Relaxed structures from a DFT study of Pt on Si's site at the 90° Shockley partial in Si (Fd-3m)

They can include metastable forms and reference structures, such as a clean host or a free molecule. Learned potentials proposed many of the starting structures, and made any amorphous part.

The defect in the dipole's cell (PtSi575), relaxed in r2SCAN:
576
Lattice="18.8433 -18.9121 -0.0004 21.0148 18.9121 -0.0003 0 0 15.3992" pbc="T T T"
Si 23.084 -12.987 0.047
Si 18.672 -12.199 0.043
Si 25.256 -12.152 0.04
Si 11.931 -9.846 0.033
Si 18.642 -9.839 -0.001
Si 14.17 -9.046 0.001
Si 9.706 -5.786 0.049
Si 30.72 5.801 0.042
Si 26.256 9.058 0
Si 21.787 9.852 0
Si 28.495 9.859 0.033
Si 15.166 12.165 0.048
Si 21.753 12.212 0.047
Si 21.007 -16.149 0.107
Si 16.553 -15.348 0.097
Si 16.456 -12.988 0.051
Si 7.475 -6.654 0.054
Si 9.695 -3.37 0.07
Si 31.755 -2.885 0.131
Si 5.064 -2.746 0.114
Si 35.356 2.757 0.11
Si 8.647 2.902 0.132
Si 30.728 3.386 0.058
Si 4.34 3.572 0.105
Si 32.95 6.667 0.051
Si 17.335 13.003 0.057
Si 23.968 13 0.053
Si 17.207 15.353 0.126
Si 23.867 15.36 0.1
Si 19.392 16.16 0.121
Si 37.939 -0.391 0.199
Si 2.478 0.405 0.2
Si 4.736 -0.39 0.266
Si 35.683 0.401 0.262
Si 31.327 -0.601 0.505
Si 9.089 0.623 0.535
Si 29.036 -0.532 1.32
Si 11.36 0.63 1.424
Si 28.612 -2.778 1.594
Si 15.745 -0.395 1.688
Si 22.421 -0.386 1.741
Si 18.008 0.395 1.747
Si 24.684 0.403 1.675
Si 26.393 -5.896 1.847
Si 26.429 -3.561 1.756
Si 13.15 -3.472 1.823
Si 19.91 -3.54 1.822
Si 15.451 -2.741 1.816
Si 22.149 -2.735 1.807
Si 18.287 2.744 1.812
Si 24.976 2.749 1.808
Si 11.776 2.912 1.786
Si 27.277 3.478 1.812
Si 13.99 3.599 1.803
Si 20.523 3.55 1.82
Si 14.052 5.939 1.848
Si 15.295 -9.839 1.93
Si 21.955 -9.837 1.92
Si 28.521 -9.784 1.873
Si 17.527 -9.054 1.918
Si 24.152 -9.023 1.91
Si 17.563 -6.69 1.874
Si 24.186 -6.679 1.868
Si 30.707 -6.705 1.935
Si 13.086 -5.853 1.879
Si 19.797 -5.899 1.865
Si 20.632 5.91 1.865
Si 27.34 5.86 1.874
Si 16.26 6.704 1.868
Si 22.865 6.701 1.872
Si 9.688 6.809 1.867
Si 16.281 9.047 1.915
Si 22.899 9.064 1.918
Si 25.13 9.849 1.929
Si 11.886 9.864 1.901
Si 18.477 9.854 1.922
Si 17.695 -16.14 2.029
Si 19.892 -15.345 2.023
Si 13.088 -13.021 1.982
Si 19.789 -12.989 1.974
Si 15.316 -12.211 1.969
Si 21.987 -12.191 1.966
Si 10.815 -9.025 1.96
Si 10.828 -6.62 1.962
Si 32.916 -5.996 1.98
Si 6.318 -5.885 1.985
Si 6.243 -3.512 2.025
Si 8.465 -2.647 2.031
Si 31.948 2.648 2.026
Si 5.439 2.773 2.041
Si 34.172 3.517 2.02
Si 7.567 3.668 2.044
Si 7.51 6.001 1.971
Si 29.597 6.628 1.957
Si 29.61 9.034 1.959
Si 18.439 12.209 1.972
Si 25.106 12.22 1.971
Si 20.636 13.004 1.977
Si 20.525 15.36 2.027
Si 22.724 16.155 2.031
Si 32.778 -3.68 2.066
Si 34.924 -2.768 2.065
Si 1.407 -0.396 2.118
Si 39.012 0.411 2.116
Si 34.607 -0.415 2.207
Si 5.805 0.425 2.214
Si 8.085 -0.308 2.394
Si 32.327 0.303 2.377
Si 12.374 -0.303 3.418
Si 28.054 0.292 3.38
Pt 29.531 -3.673 3.55
Si 25.76 -0.4 3.577
Si 14.668 0.407 3.587
Si 16.555 -3.538 3.746
Si 23.228 -3.526 3.735
Si 18.818 -2.75 3.741
Si 25.461 -2.746 3.703
Si 12.025 -2.645 3.74
Si 19.086 -0.399 3.677
Si 21.342 0.409 3.672
Si 28.399 2.636 3.731
Si 14.998 2.751 3.718
Si 21.611 2.76 3.74
Si 17.221 3.539 3.74
Si 23.873 3.548 3.74
Si 10.773 3.761 3.737
Si 18.641 -9.84 3.848
Si 25.246 -9.795 3.84
Si 20.856 -9.045 3.838
Si 27.452 -9.009 3.8
Si 14.199 -6.667 3.808
Si 20.892 -6.686 3.794
Si 27.468 -6.667 3.789
Si 16.455 -5.901 3.794
Si 23.108 -5.882 3.784
Si 17.325 5.895 3.787
Si 23.972 5.911 3.79
Si 10.78 6.067 3.777
Si 12.997 6.747 3.775
Si 19.539 6.7 3.794
Si 26.227 6.676 3.803
Si 12.999 9.071 3.803
Si 19.571 9.059 3.841
Si 26.256 9.058 3.849
Si 15.2 9.833 3.847
Si 21.786 9.853 3.848
Si 16.552 -15.35 3.944
Si 16.455 -12.99 3.9
Si 23.092 -12.978 3.897
Si 18.671 -12.201 3.892
Si 25.267 -12.136 3.889
Si 11.93 -9.85 3.884
Si 14.169 -9.048 3.851
Si 7.475 -6.654 3.904
Si 29.698 -5.942 3.93
Si 9.706 -5.786 3.898
Si 9.695 -3.37 3.92
Si 30.722 3.375 3.912
Si 30.717 5.793 3.893
Si 32.948 6.661 3.901
Si 28.495 9.858 3.883
Si 15.167 12.165 3.905
Si 21.753 12.213 3.895
Si 17.339 12.999 3.905
Si 23.968 13.001 3.901
Si 23.866 15.361 3.947
Si 21.011 -16.144 3.956
Si 31.682 -2.981 4.039
Si 5.063 -2.746 3.962
Si 37.937 -0.392 4.046
Si 2.481 0.408 4.048
Si 35.355 2.753 3.957
Si 8.647 2.901 3.981
Si 4.345 3.578 3.955
Si 17.223 15.351 3.957
Si 19.403 16.162 3.957
Si 4.737 -0.389 4.114
Si 35.678 0.396 4.109
Si 31.33 -0.662 4.352
Si 9.089 0.622 4.385
Si 29.07 -0.717 5.2
Si 11.36 0.631 5.273
Si 15.745 -0.394 5.537
Si 24.679 0.402 5.523
Si 26.496 -3.618 5.62
Si 28.767 -3.043 5.629
Si 22.417 -0.385 5.591
Si 18.008 0.395 5.596
Si 11.776 2.912 5.635
Si 28.523 -9.794 5.724
Si 17.562 -6.691 5.723
Si 24.16 -6.7 5.718
Si 13.085 -5.853 5.729
Si 19.796 -5.899 5.713
Si 26.364 -5.942 5.706
Si 13.149 -3.472 5.672
Si 19.908 -3.54 5.668
Si 15.45 -2.74 5.664
Si 22.147 -2.735 5.65
Si 18.286 2.744 5.661
Si 24.974 2.748 5.657
Si 27.275 3.477 5.657
Si 13.99 3.599 5.651
Si 20.522 3.551 5.669
Si 14.053 5.939 5.696
Si 20.631 5.91 5.714
Si 27.339 5.859 5.721
Si 16.26 6.702 5.718
Si 22.864 6.702 5.72
Si 9.686 6.801 5.714
Si 11.913 9.78 5.744
Si 13.088 -13.024 5.831
Si 19.786 -12.993 5.823
Si 15.316 -12.213 5.819
Si 21.984 -12.198 5.815
Si 15.294 -9.84 5.78
Si 21.948 -9.845 5.767
Si 17.527 -9.055 5.768
Si 10.814 -9.026 5.809
Si 24.144 -9.039 5.76
Si 30.762 -6.822 5.787
Si 10.827 -6.62 5.811
Si 6.317 -5.885 5.834
Si 7.508 5.996 5.821
Si 29.596 6.627 5.806
Si 16.283 9.044 5.765
Si 29.61 9.033 5.808
Si 22.898 9.065 5.767
Si 25.129 9.85 5.778
Si 18.478 9.854 5.771
Si 18.441 12.208 5.822
Si 25.105 12.221 5.82
Si 20.638 13.005 5.826
Si 17.693 -16.142 5.877
Si 19.89 -15.348 5.872
Si 32.935 -6.006 5.855
Si 32.845 -3.678 5.92
Si 6.242 -3.512 5.873
Si 34.973 -2.765 5.892
Si 8.464 -2.647 5.881
Si 31.954 2.639 5.865
Si 5.438 2.772 5.89
Si 34.176 3.513 5.868
Si 7.567 3.664 5.893
Si 20.525 15.36 5.873
Si 22.723 16.155 5.878
Si 1.407 -0.396 5.965
Si 39.011 0.41 5.964
Si 34.61 -0.419 6.059
Si 5.804 0.424 6.063
Si 8.085 -0.309 6.244
Si 32.324 0.29 6.22
Si 28.054 0.268 7.215
Si 12.373 -0.302 7.268
Si 25.758 -0.406 7.417
Si 14.667 0.408 7.437
Si 25.463 -2.75 7.535
Si 19.083 -0.399 7.527
Si 21.339 0.41 7.522
Si 20.886 -6.688 7.644
Si 27.43 -6.735 7.636
Si 16.454 -5.901 7.643
Si 23.101 -5.886 7.635
Si 29.679 -3.777 7.629
Si 16.554 -3.537 7.595
Si 23.228 -3.531 7.568
Si 18.817 -2.75 7.587
Si 12.023 -2.645 7.589
Si 28.403 2.627 7.559
Si 14.997 2.752 7.568
Si 21.609 2.761 7.589
Si 17.22 3.539 7.59
Si 23.871 3.549 7.588
Si 10.773 3.759 7.587
Si 17.325 5.895 7.637
Si 23.971 5.912 7.639
Si 10.78 6.065 7.628
Si 13.003 6.729 7.635
Si 19.538 6.7 7.644
Si 26.225 6.678 7.648
Si 16.456 -12.989 7.75
Si 23.083 -12.991 7.747
Si 18.671 -12.201 7.741
Si 25.255 -12.158 7.74
Si 11.93 -9.851 7.732
Si 18.64 -9.841 7.697
Si 25.226 -9.825 7.691
Si 27.424 -9.053 7.653
Si 14.169 -9.049 7.7
Si 20.856 -9.047 7.687
Si 14.199 -6.667 7.658
Si 29.655 -6.08 7.682
Si 9.705 -5.786 7.748
Si 30.718 5.788 7.74
Si 32.948 6.66 7.75
Si 13.012 9.045 7.668
Si 19.571 9.059 7.691
Si 26.254 9.059 7.697
Si 15.207 9.823 7.703
Si 21.785 9.853 7.698
Si 28.494 9.859 7.732
Si 21.753 12.214 7.744
Si 23.967 13.003 7.75
Si 21.005 -16.151 7.806
Si 16.554 -15.349 7.794
Si 7.474 -6.654 7.753
Si 9.693 -3.37 7.769
Si 5.063 -2.746 7.811
Si 35.357 2.755 7.807
Si 8.646 2.899 7.831
Si 30.728 3.366 7.755
Si 4.339 3.569 7.805
Si 15.187 12.153 7.766
Si 17.351 12.999 7.76
Si 17.236 15.351 7.809
Si 23.865 15.362 7.795
Si 19.412 16.161 7.807
Si 31.795 -2.898 7.864
Si 37.941 -0.393 7.895
Si 2.478 0.404 7.897
Si 4.736 -0.39 7.963
Si 35.682 0.398 7.959
Si 31.335 -0.618 8.227
Si 9.088 0.62 8.235
Si 29.06 -0.619 9.093
Si 11.359 0.63 9.124
Si 15.742 -0.392 9.387
Si 22.418 -0.385 9.437
Si 18.005 0.396 9.445
Si 24.681 0.402 9.368
Si 26.371 -5.926 9.549
Si 26.436 -3.589 9.488
Si 13.148 -3.472 9.521
Si 19.91 -3.54 9.512
Si 28.646 -2.894 9.478
Si 15.448 -2.739 9.513
Si 22.151 -2.735 9.491
Si 18.285 2.745 9.511
Si 24.976 2.748 9.502
Si 11.775 2.911 9.486
Si 27.278 3.474 9.495
Si 13.992 3.592 9.506
Si 20.52 3.552 9.518
Si 15.296 -9.838 9.629
Si 21.947 -9.843 9.618
Si 28.523 -9.801 9.575
Si 17.528 -9.053 9.617
Si 24.143 -9.036 9.61
Si 30.748 -6.807 9.61
Si 17.561 -6.69 9.573
Si 24.165 -6.693 9.566
Si 13.086 -5.853 9.578
Si 19.794 -5.898 9.563
Si 14.056 5.928 9.555
Si 20.629 5.912 9.564
Si 27.34 5.859 9.562
Si 16.262 6.697 9.571
Si 22.862 6.704 9.569
Si 9.686 6.796 9.566
Si 16.287 9.04 9.621
Si 22.897 9.067 9.617
Si 11.909 9.794 9.588
Si 18.48 9.852 9.624
Si 25.127 9.855 9.624
Si 17.693 -16.142 9.728
Si 19.891 -15.349 9.722
Si 13.092 -13.017 9.681
Si 19.786 -12.993 9.673
Si 15.319 -12.209 9.669
Si 21.983 -12.197 9.665
Si 10.815 -9.025 9.658
Si 10.828 -6.62 9.66
Si 32.924 -5.988 9.688
Si 6.317 -5.884 9.684
Si 6.24 -3.512 9.724
Si 8.463 -2.647 9.732
Si 31.959 2.657 9.721
Si 5.436 2.769 9.741
Si 34.18 3.523 9.719
Si 7.566 3.66 9.744
Si 7.507 5.992 9.672
Si 29.597 6.625 9.652
Si 29.61 9.032 9.656
Si 18.447 12.207 9.677
Si 25.104 12.224 9.668
Si 20.642 13.004 9.679
Si 20.53 15.359 9.726
Si 22.727 16.153 9.73
Si 32.875 -3.656 9.77
Si 34.997 -2.759 9.75
Si 1.407 -0.399 9.816
Si 39.014 0.41 9.814
Si 34.62 -0.413 9.91
Si 5.802 0.422 9.914
Si 8.084 -0.309 10.094
Si 32.34 0.321 10.081
Si 12.374 -0.302 11.119
Si 28.044 0.326 11.08
Si 25.753 -0.392 11.271
Si 14.669 0.407 11.291
Si 29.659 -3.747 11.399
Si 16.553 -3.537 11.441
Si 23.2 -3.527 11.427
Si 18.816 -2.75 11.432
Si 25.42 -2.735 11.398
Si 12.025 -2.645 11.44
Si 19.083 -0.398 11.374
Si 21.338 0.411 11.367
Si 28.396 2.665 11.418
Si 14.997 2.751 11.425
Si 21.609 2.762 11.436
Si 17.221 3.537 11.443
Si 23.871 3.552 11.433
Si 10.773 3.758 11.438
Si 18.64 -9.84 11.548
Si 25.227 -9.823 11.54
Si 20.854 -9.046 11.538
Si 27.423 -9.048 11.499
Si 14.2 -6.666 11.508
Si 20.886 -6.688 11.493
Si 27.427 -6.728 11.48
Si 29.645 -6.05 11.505
Si 16.455 -5.9 11.493
Si 23.1 -5.883 11.484
Si 17.326 5.892 11.49
Si 23.971 5.914 11.485
Si 10.78 6.063 11.48
Si 13 6.737 11.485
Si 19.539 6.699 11.497
Si 26.223 6.686 11.489
Si 13.006 9.055 11.515
Si 19.572 9.058 11.544
Si 26.254 9.065 11.541
Si 15.202 9.832 11.549
Si 16.555 -15.348 11.645
Si 16.456 -12.988 11.6
Si 23.082 -12.99 11.597
Si 18.672 -12.2 11.592
Si 25.255 -12.157 11.589
Si 11.931 -9.848 11.583
Si 14.171 -9.047 11.55
Si 7.475 -6.654 11.602
Si 9.706 -5.786 11.598
Si 9.695 -3.369 11.619
Si 30.728 3.382 11.609
Si 30.719 5.797 11.592
Si 32.95 6.665 11.6
Si 21.786 9.852 11.55
Si 28.495 9.859 11.58
Si 15.172 12.165 11.606
Si 21.754 12.213 11.598
Si 17.344 13.001 11.607
Si 23.968 13 11.603
Si 21.005 -16.151 11.656
Si 31.779 -2.886 11.69
Si 5.061 -2.747 11.664
Si 37.945 -0.392 11.746
Si 2.477 0.403 11.749
Si 35.358 2.759 11.658
Si 8.646 2.898 11.681
Si 4.338 3.569 11.655
Si 17.248 15.353 11.665
Si 23.862 15.36 11.651
Si 19.421 16.162 11.663
Si 4.735 -0.391 11.815
Si 35.689 0.403 11.809
Si 31.336 -0.603 12.07
Si 9.089 0.62 12.086
Si 29.06 -0.598 12.93
Si 11.36 0.63 12.975
Si 15.747 -0.396 13.238
Si 24.671 0.414 13.218
Si 26.43 -3.577 13.329
Si 28.64 -2.882 13.258
Si 22.126 -2.73 13.343
Si 22.411 -0.381 13.286
Si 18.009 0.394 13.296
Si 11.775 2.912 13.338
Si 27.265 3.516 13.34
Si 28.521 -9.794 13.423
Si 30.734 -6.778 13.449
Si 17.563 -6.689 13.424
Si 24.167 -6.688 13.415
Si 13.087 -5.852 13.428
Si 19.796 -5.898 13.414
Si 26.372 -5.916 13.395
Si 13.152 -3.472 13.372
Si 19.895 -3.539 13.363
Si 15.454 -2.741 13.364
Si 18.288 2.743 13.362
Si 24.972 2.76 13.351
Si 20.525 3.549 13.369
Si 13.988 3.603 13.359
Si 14.05 5.944 13.41
Si 20.633 5.909 13.414
Si 27.333 5.886 13.409
Si 16.259 6.702 13.42
Si 22.866 6.701 13.42
Si 9.686 6.802 13.415
Si 11.903 9.818 13.433
Si 13.093 -13.015 13.532
Si 19.786 -12.992 13.523
Si 15.319 -12.208 13.519
Si 21.984 -12.196 13.515
Si 15.296 -9.837 13.48
Si 21.949 -9.841 13.468
Si 17.528 -9.053 13.468
Si 10.816 -9.023 13.508
Si 24.144 -9.033 13.458
Si 10.829 -6.618 13.511
Si 32.915 -5.978 13.532
Si 6.318 -5.885 13.534
Si 7.507 5.995 13.521
Si 29.597 6.634 13.503
Si 16.282 9.044 13.467
Si 29.611 9.037 13.507
Si 22.899 9.064 13.468
Si 25.131 9.848 13.477
Si 18.476 9.854 13.475
Si 18.439 12.209 13.526
Si 25.106 12.219 13.521
Si 20.636 13.004 13.53
Si 17.693 -16.141 13.579
Si 19.89 -15.348 13.573
Si 32.855 -3.647 13.606
Si 6.242 -3.512 13.574
Si 34.983 -2.758 13.594
Si 8.464 -2.647 13.582
Si 31.96 2.66 13.571
Si 5.437 2.771 13.591
Si 34.181 3.524 13.569
Si 7.566 3.663 13.593
Si 20.521 15.36 13.586
Si 22.721 16.153 13.587
Si 1.406 -0.398 13.668
Si 39.013 0.41 13.667
Si 34.622 -0.41 13.756
Si 5.803 0.423 13.764
Si 8.084 -0.309 13.945
Si 32.345 0.323 13.928
Si 28.03 0.389 14.888
Si 12.375 -0.303 14.968
Si 25.755 -0.38 15.112
Si 14.669 0.406 15.138
Si 29.633 -3.718 15.184
Si 25.407 -2.724 15.233
Si 19.086 -0.399 15.228
Si 21.341 0.409 15.224
Si 28.39 2.705 15.249
Si 27.424 -9.039 15.347
Si 20.893 -6.686 15.345
Si 27.429 -6.718 15.327
Si 16.455 -5.9 15.344
Si 23.108 -5.878 15.336
Si 16.556 -3.538 15.297
Si 23.192 -3.522 15.269
Si 18.819 -2.75 15.292
Si 12.026 -2.645 15.289
Si 14.999 2.75 15.27
Si 21.611 2.76 15.29
Si 17.222 3.538 15.291
Si 23.873 3.549 15.29
Si 10.773 3.763 15.288
Si 17.326 5.895 15.338
Si 23.972 5.912 15.34
Si 10.778 6.07 15.33
Si 19.54 6.699 15.345
Si 12.991 6.763 15.34
Si 25.228 -9.818 15.389
Si 20.858 -9.044 15.389
Si 14.2 -6.665 15.358
Si 29.638 -6.017 15.357
Si 26.227 6.677 15.352
Si 12.99 9.092 15.373
Si 19.572 9.058 15.391
Si 15.197 9.834 15.396
